Crystal; Space group; System; Functional; Result
barium aluminum selenide (BaAl2Se4); I4/m, #87; -; r2SCAN+rVV10; "electron mass (in the ab plane) 0.48 m_e; electron mass (along c) 0.51 m_e"
ZnGa2Al4; P21/m; -; r2SCAN meta-GGA; volume 16.8 Å³ per atom
ZrNbMo intermetallic; Imma, #74; -; r2SCAN meta-GGA; "permittivity at 633 nm (ε1) -1.4; permittivity at 633 nm (ε2) 39"
Ba3Er2Cu2PtO10; C2/m, #12; -; r2SCAN meta-GGA; "hole mass (at 14° from a) 5.0 m_e; hole mass (along b) 5.0 m_e; hole mass (at 14° from the normal to the ab plane) 24 m_e"
GeS2; Ibam, #72; -; r2SCAN+rVV10; distance to the next valence band 0.35 eV
Hf2ON2; P1, #1; -; r2SCAN + spin-orbit coupling; "valence spin splitting 10 meV; valence spin splitting coefficient α 0.11 eV Å; conduction spin splitting 0.00 meV; conduction spin splitting coefficient α 0.05 eV Å"
K2TlNpSe4; P2/m; -; r2SCAN+rVV10; net magnetic moment 0.00 μB per atom
barium indium plutonium oxide (Ba3In2PuO9); P-3m1, #164; -; r2SCAN+U; "electrons per atom (filled shells, Pu 6d) 1.8; band centre from the valence band top (filled shells, Pu 6d) -3.54 eV; electrons per atom (filled shells, Pu 5f) 4.7; band centre from the valence band top (filled shells, Pu 5f) -2.14 eV; electrons per atom (filled shells, O 2p) 4.9; band centre from the valence band top (filled shells, O 2p) -2.07 eV"
Co3Rh2 intermetallic; C2/m, #12; -; r2SCAN meta-GGA; "mean Bader charge (Co) 0.27 e; mean Bader charge (Rh) -0.41 e"
TlMgVBr6; C2; -; r2SCAN+U+rVV10 shifted to the HSE06 gap; "refractive index at long wavelengths 2.00; electronic permittivity 3.99; refractive index at 589 nm 2.15; birefringence at long wavelengths 0.052; birefringence at 589 nm 0.146; onset of direct absorption at 1 per μm 2.20 eV"
VMnCoRu intermetallic; F-43m, #216; -; r2SCAN meta-GGA; volume 12.8 Å³ per atom
AgCO2N3; Pbcm, #57; -; r2SCAN meta-GGA; "mean Bader basin volume (Ag) 20.4 Å³; mean Bader basin volume (C) 6.4 Å³; mean Bader basin volume (O) 15.5 Å³; mean Bader basin volume (N) 12.3 Å³"
Y3MgAu2 intermetallic; P4/mmm, #123; -; r2SCAN meta-GGA; "electrons per atom (filled shells, Y 4d) 2.2; band centre from the Fermi level (filled shells, Y 4d) -2.06 eV; electrons per atom (filled shells, Au 5d) 9.6; band centre from the Fermi level (filled shells, Au 5d) -5.05 eV"
Hg2SnS2Br2; P21/c, #14; 119Sn Mössbauer spectroscopy; r2SCAN+rVV10; "isomer shift against CaSnO3 or SnO2 (Sn) 4.00 mm/s; quadrupole splitting (Sn) 0.21 mm/s; field gradient Vzz (Sn) -2.44 ×10²¹ V/m²; field gradient's asymmetry (Sn) 0.28"
lanthanum silver indium germanide (La3AgIn3Ge2); P-62m, #189; -; r2SCAN meta-GGA; "electrons per atom (filled shells, In 5s) 1.2; band centre from the Fermi level (filled shells, In 5s) -5.61 eV; electrons per atom (filled shells, In 5p) 2.0; band centre from the Fermi level (filled shells, In 5p) -2.76 eV; electrons per atom (filled shells, Ge 4s) 1.4; band centre from the Fermi level (filled shells, Ge 4s) -8.38 eV"
La9Mg5Ni4 intermetallic; P4/mmm, #123; -; r2SCAN meta-GGA; "reflectance (450 nm) 52 %; reflectance (550 nm) 57 %; reflectance (633 nm) 58 %; reflectance (650 nm) 59 %"